Simulation summary

TiO2(001) (anatase, hydroxylated, terminal OH at 4.7 nm⁻²), surface Ti atom (bonded to 6 O; 1.5 Å below the adsorbate-free surface's top heavy atom) beside intact adsorbed BuPO3H2, coverage 0.78 per nm² by r2SCAN ΔSCF on r2SCAN+rVV10 geometries (remark: its lab check passed, but had no case like this; the real surface's full reconstruction is left out; less sure for a transition metal in a compound) → ΔEB(Ti 2p3/2) relative to the substrate line -0.44 eV, Ti 2p3/2 CLS in the initial-state approximation, relative to the substrate peak -0.80 eV, Ti 2p3/2 final-state shift vs. the substrate line 0.36 eV
bare TiN(100), surface Ti atom (bonded to 5 N, and to I of the adsorbate; 0.1 Å below the adsorbate-free surface's top heavy atom; one of 2 alike) beside the adsorbed product of the step SiH2I2 → SiH2I* + I*, coverage 0.86 per nm² by PBEsol ΔSCF on r2SCAN+rVV10 geometries (remark: its lab check passed, but had no case like this; the program warned about the relaxation's electronic state; the product may have lower forms) → ΔEB(Ti 2p3/2) relative to the substrate line 0.17 eV